- monoclinic Sr2CuSn3 (Cm, #8): DFT (PBEsol) density 6.170 g/cm3, mean distance to the closest neighbouring atom 2.876 Å, cell parameter a 11.67 Å, unit cell dimension b 4.692 Å, unit-cell edge length c 7.728 Å, ∠(a, c) of the conventional cell 130.8 °
- rhombohedral SrNiMn2 (R3m, #160): r2SCAN meta-GGA (remark: not the ground state) density 4.689 g/cm3, mean distance to the closest neighbouring atom 2.668 Å, cell parameter a 4.300 Å, unit-cell edge length c 17.00 Å, mean Mn-site bond distance (CN = 6) 2.586 Å
- tetragonal HfPtCuSi2 (I-4m2, #119): r2SCAN meta-GGA density 10.98 g/cm3, mean distance to the closest neighbouring atom 2.443 Å, cell parameter a 3.816 Å, unit-cell edge length c 10.25 Å, mean Pt-site bond distance (CN = 8) 2.542 Å
- Heusler TiRu2Ga: r2SCAN meta-GGA density 9.543 g/cm3, mean distance to the closest neighbouring atom 2.624 Å, cell parameter a 6.060 Å, mean Ti-site bond distance (CN = 8) 2.624 Å
- rhombohedral magnesium sulphide (R3m, #160): r2SCAN meta-GGA density 2.072 g/cm3, mean distance to the closest neighbouring atom 2.447 Å, cell parameter a 4.014 Å, unit-cell edge length c 77.66 Å, minimum Mg–neighbor distance d_min 2.445 Å [measured: MgS (cubic, Fm-3m): density 2.68 g/cm³ (theoretical density)]
- Au2TeSe (Cmc21): DFT (PBEsol) density 10.10 g/cm3, mean distance to the closest neighbouring atom 2.584 Å, cell parameter a 4.154 Å, unit cell dimension b 11.53 Å, unit-cell edge length c 8.242 Å, mean Se–neighbor distance (4 nearest neighbors) 2.708 Å
- trigonal ZrPtSe3Te (P3m1, #156): r²SCAN+D3(BJ) density 7.269 g/cm3, mean distance to the closest neighbouring atom 2.640 Å, cell parameter a 3.818 Å, unit-cell edge length c 11.78 Å, mean Zr-site bond distance (CN = 6) 2.699 Å
- Li3SbTe4 (I-42m): r2SCAN meta-GGA density 4.179 g/cm3, mean distance to the closest neighbouring atom 2.746 Å, cell parameter a 6.514 Å, unit-cell edge length c 12.23 Å, mean Li-site bond distance (CN = 4) 2.773 Å
- rhombohedral Co3PdGeSi3 (R3, #146): r2SCAN meta-GGA density 7.777 g/cm3, mean distance to the closest neighbouring atom 2.339 Å, cell parameter a 6.377 Å, unit-cell edge length c 8.004 Å, mean Pd-site bond distance (CN = 13) 2.622 Å
- orthorhombic ordered Mg0.2Cd0.4Hg0.4Te (Imm2, #44): r2SCAN meta-GGA density 6.102 g/cm3, mean distance to the closest neighbouring atom 2.828 Å, cell parameter a 4.642 Å, unit cell dimension b 4.643 Å, unit-cell edge length c 32.53 Å, mean Te-site bond distance (CN = 4) 2.835 Å
- rhombohedral ordered BaS0.5Te0.5 (R3m, #160): r2SCAN meta-GGA density 3.547 g/cm3, mean distance to the closest neighbouring atom 3.131 Å, cell parameter a 5.178 Å, unit-cell edge length c 26.27 Å, mean Ba-site bond distance (CN = 4) 3.217 Å
- tetragonal TiZr2Ru (I4/mmm, #139): r2SCAN meta-GGA density 7.374 g/cm3, mean distance to the closest neighbouring atom 2.817 Å, cell parameter a 4.510 Å, unit-cell edge length c 14.67 Å, mean Zr-site bond distance (CN = 14) 3.148 Å
- rhombohedral KGeP (R3m, #160): r2SCAN meta-GGA density 3.136 g/cm3, mean distance to the closest neighbouring atom 2.717 Å, cell parameter a 3.731 Å, unit-cell edge length c 18.80 Å, mean P-site bond distance (CN = 3) 2.437 Å
- NaMg4PAs2 (P4/mmm): r2SCAN meta-GGA density 2.658 g/cm3, mean distance to the closest neighbouring atom 2.734 Å, cell parameter a 4.354 Å, unit-cell edge length c 9.918 Å, mean Na-site bond distance (CN = 20) 3.916 Å
- orthorhombic NbRuO4 (Cmmm, #65): r2SCAN meta-GGA density 6.386 g/cm3, mean distance to the closest neighbouring atom 1.999 Å, cell parameter a 6.505 Å, unit cell dimension b 6.604 Å, unit-cell edge length c 3.123 Å, mean Nb-site bond distance (CN = 6) 2.005 Å
- TiAgNiAl (F-43m): r2SCAN meta-GGA density 6.933 g/cm3, mean distance to the closest neighbouring atom 2.658 Å, cell parameter a 6.138 Å, mean Ag-site bond distance (CN = 8) 2.658 Å